Calculated properties

LaMg2Ag2Sn2 [R-3m]; DFT-r2SCAN; nearest-neighbour Mg–Ag distance: 2.81 angstrom; nearest-neighbour Ag–Sn distance: 2.84 angstrom; nearest-neighbour La–Sn distance: 3.31 angstrom
monoclinic Ba2Fe2P2N [C2/m]; DFT-r2SCAN; nearest-neighbour Fe–N distance: 1.85 angstrom; nearest-neighbour Fe–P distance: 2.37 angstrom; nearest-neighbour Ba–N distance: 2.85 angstrom
rhombohedral LaSc2Au4Al [R-3m]; DFT-r2SCAN; nearest-neighbour Au–Al distance: 2.69 angstrom; nearest-neighbour Sc–Au distance: 2.77 angstrom; nearest-neighbour La–Au distance: 3.26 angstrom
rhombohedral Zn2P2S6 [R-3]; r²SCAN+rVV10; nearest-neighbour P–S distance: 2.03 angstrom; nearest-neighbour Zn–S distance: 2.55 angstrom
GdCuI [C2/m]; r²SCAN+rVV10; Cu–Cu nearest-neighbor distance: 2.37 angstrom; nearest-neighbour Gd–Cu distance: 2.89 angstrom; nearest-neighbour Gd–I distance: 3.18 angstrom
rhombohedral SrCo3(CO3)4 [R3]; r²SCAN+U; nearest-neighbour C–O distance: 1.27 angstrom; nearest-neighbour Co–O distance: 2.04 angstrom; nearest-neighbour Sr–O distance: 2.48 angstrom
Mg2RuZn6 [C2/m]; DFT-r2SCAN; nearest-neighbour Ru–Zn distance: 2.53 angstrom; Zn–Zn nearest-neighbor distance: 2.54 angstrom; nearest-neighbour Mg–Zn distance: 2.90 angstrom
orthorhombic TiNi2Au [Pmmn]; DFT-r2SCAN; nearest-neighbour Ti–Ni distance: 2.56 angstrom; nearest-neighbour Ni–Au distance: 2.59 angstrom